Simulation summary

Within r2SCAN+rVV10, ordered Cs0.5Li0.5Sn in P1, no. 1 is found to have a bulk modulus of 16 GPa.

Zn2FeRu(P2O7)2 in P-1 was studied in r2SCAN+rVV10, where its bulk modulus equals 141 GPa.

Zr2Si2AsS in P4/nmm, no. 129 was studied in r²SCAN, where its bulk modulus equals 132 GPa.

Within r²SCAN, Ge2Ir3O10 in Cmmm is found to have a bulk modulus of 281 GPa.

ordered In2Se2.5S0.5 in I-4m2, no. 119 was studied in r2SCAN+rVV10, where its bulk modulus equals 51 GPa.

WPt in P2/m, no. 10 was studied in PBEsol, where its bulk modulus equals 309 GPa.

Within r²SCAN, MnCo2Rh6 in P-31m, no. 162 is found to have a bulk modulus of 230 GPa.

Within r²SCAN, Sc3Co4Al8 in Fm-3m, no. 225 is found to have a bulk modulus of 125 GPa.

Within r²SCAN, WBeSi10C12 in P-42m, no. 111 is found to have a bulk modulus of 218 GPa.

Within r²SCAN, Ca2CrN3 in P-1, no. 2 is found to have a bulk modulus of 110 GPa.

Within r²SCAN, Cu2S3 in P3m1, no. 156 is found to have a bulk modulus of 88 GPa.

KNaAl2Te2Se2 in C2/c, no. 15 was studied in r2SCAN+rVV10, where its bulk modulus equals 20 GPa.

Within r2SCAN+rVV10, Pr3Tb3Al2Br6 in Fmmm, no. 69 is found to have a bulk modulus of 52 GPa.

La6SnGe2S14 in P3, no. 143 was studied in r²SCAN, where its bulk modulus equals 64 GPa.

Sr2ZnO3 in Immm, no. 71 was studied in PBEsol, where its bulk modulus equals 102 GPa.

Zr5TaNi6 in Amm2 was studied in r²SCAN, where its bulk modulus equals 157 GPa.

Within r²SCAN, Ba7Nb6O21 in R-3m, no. 166 is found to have a bulk modulus of 136 GPa.

Within PBEsol, SrAgAs in F-43m, no. 216 is found to have a bulk modulus of 55 GPa.

Within r²SCAN, RbF·H2O in C2/m is found to have a bulk modulus of 24 GPa.

Within r2SCAN+rVV10, Ta8InBi in I4mm, no. 107 is found to have a bulk modulus of 133 GPa.

Within r²SCAN, LuZr2TaPbC3 in P63mc, no. 186 is found to have a bulk modulus of 155 GPa.

Mg3Si2 in P4/mbm, no. 127 was studied in r²SCAN, where its bulk modulus equals 64 GPa.

MgCoIr in Cmcm, no. 63 was studied in PBEsol, where its bulk modulus equals 175 GPa.

Within r2SCAN+rVV10, Ni8In4TaTe8 in P63/mmc, no. 194 is found to have a bulk modulus of 80 GPa.